SrCaGeS₄ [Fdd2]
functional: PET-OMat-S (machine-learned potential)
bulk modulus: 42 GPa

In₄SbTe₃ [I4/mmm], Se at the Te position (Se_Te) (site 2 of 2), 1-in-12 replacement
functional: r2SCAN+D3(BJ)-ATM+SOC
density of states within about 0.4 eV of the Fermi level: 0.335 states/eV per atom

Sc₅Sb₄S (110) surface [I4/mmm], 11.4-Å-thick slab
functional: DFT-PBEsol
work function: 4.14 eV

Pt₃Pd₂Zn₄ [P3̄m1], neutral Zn vacancy (V_Zn) (next to 3 Pd, 4 Pt and 1 Zn), 36-atom supercell, elemental reference states
functional: DFT (LDA)
remark: doubtful: it includes the strain energy of another functional's geometry
formation energy: 2.74 eV

Si [P2₁/m]
functional: DFT-HSE06
theoretical smallest direct gap: 0.776 eV
lab value: Si (phase not stated): smallest direct gap = 3.4 eV (4.2 K, at the Γ point)

HfRuSb (110) surface [F4̄3m], 13.2-Å-thick slab
functional: DFT-PBEsol
work function: 4.11 eV

Ti₂Ni₂Al [P4/mbm], Co at the Ni position (Co_Ni), 1-in-12 replacement
functional: DFT-HSE06
density of states within about 0.4 eV of the Fermi level: 0.439 states/eV per atom

Ni₂AgIn [P3̄m1], Mg at the In position (Mg_In) (6-fold site), 1-in-9 replacement
functional: N12
density of states within about 0.4 eV of the Fermi level: 0.808 states/eV per atom

PdSeS [P3m1], free-standing 2D crystal, 2-layer
functional: r2SCAN-L
remark: doubtful
work function: 4.83 eV

WMo₃Se₄Te₄ [Cm], free-standing 2D crystal, 1-layer-thick film
functional: HLE16
remark: doubtful
electron affinity: 5.46 eV

Ba3Mg2In7 [R-3m]
functional: PET-OMat-S (machine-learned potential)
lowest optical phonon at the zone centre (negative if imaginary): 47.12 cm⁻¹

Hf₂Zr₃N₄ (101̄0) surface [P3̄m1], 11.1-Å-thick slab
functional: DFT (LDA)
work function: 3.25 eV

Ti5Ta3C4 [Cm], N substituting for C (next to 2 Ta and 4 Ti), 1 in 8
functional: MACE-MPA-0 (machine-learned potential)
substitution energy: -1.34 eV

Pd₆SnSb₂ [P6̄2m], neutral Sb-on-Pd antisite (Sb_Pd) (12-fold site), 27-atom host supercell
functional: r2SCAN+SOC
density of states within about 0.4 eV of the Fermi level: 0.378 states/eV per atom

CoRhF₆ (112̄0) surface [R3̄], 12.4-Å-thick slab
functional: DFT-PBEsol
magnetic moment: 0.50 μB per atom

MoIr₅ (010) surface [C2/m], 3.8-Å-thick slab
functional: DFT-PBEsol
surface energy: 3.38 J/m²

LaNi₃Cu₂ [P6/mmm], neutral La vacancy (V_La), 36-atom supercell, elemental reference states
functional: WC
remark: doubtful: it includes the strain energy of another functional's geometry
formation energy: 4.88 eV

HfTiVSe₆, neutral Se vacancy (Vac_Se) (next to 2 Ti and 1 V) in a sheet, 27-atom host supercell
functional: DFT-r2SCAN
work function: 5.61 eV

WPt₆Cu [P4/mmm], Au at the Cu position (Au_Cu), 1-in-4 replacement
functional: DFT-r2SCAN
density of states within about 0.4 eV of the Fermi level: 0.679 states/eV per atom

CuIn₂Sb₂ [P2₁/c]
functional: DFT-PBEsol
lowest optical phonon at the zone centre (negative if imaginary): 33.92 cm⁻¹

CaHfIr [P4/nmm]
functional: DFT-r2SCAN
density of states within about 0.2 eV of the Fermi level: 1.021 states/eV per atom

Ca₂O₂Cl₃ (010) surface [C2/m], 8.0-Å-thick slab
functional: DFT-PBEsol
surface energy: 0.37 J/m²

Sr₂MnTeO₆ [I4/m]
functional: DFT-PBEsol
remark: not the ground state
volume: 12.8 Å³ per atom

SiTe, Ga substituting for Si in a sheet, 1 in 18
functional: DFT-r2SCAN
lattice constant a: 3.848 Å
lattice constant b: 4.073 Å
height between the outermost atoms: 4.654 Å
mean distance from the doped site to its 4 nearest neighbours: 2.522 Å
change in area per atom: -0.082 %